DFT results

formula	symmetry	theory	formation energy from the elements [eV per atom]
LiP3H2	Cc	DFT-r2SCAN	-0.2
Zr15WN16	P-3m1	DFT-r2SCAN	-1.8
Pt2Si3	P63/mmc	DFT-r2SCAN	-0.5
Cs3VMo2(SO4)6	P-1	r2SCAN+U	-1.9
HfNF	Pmmn	r2SCAN+rVV10	-2.8
Ti4TaN4	I4/m	DFT-r2SCAN	-1.7
Cu2AuPS4	I-42m	HSE06+D3	-0.3
Ba3Y2H12	P4/mbm	DFT-r2SCAN	-0.6
Ni9Cu3O	P-31m	DFT-r2SCAN	-0.1
InAlN2	Pna2_1	DFT-r2SCAN	-0.9
Ga2GeO5	P6/m	DFT-r2SCAN	-1.9
Sr3Hf2O7	Cmc21	DFT-r2SCAN	-3.5
double perovskite strontium zinc tungstate	P2_1/c	r2SCAN+rVV10	-2.8
AgMnVO4	Pnma	r2SCAN+U+rVV10	-1.9
CaCu2Si2	I4/mmm	DFT-r2SCAN	-0.4
NH4ZnF3	P-4m2	DFT-HSE06	-1.5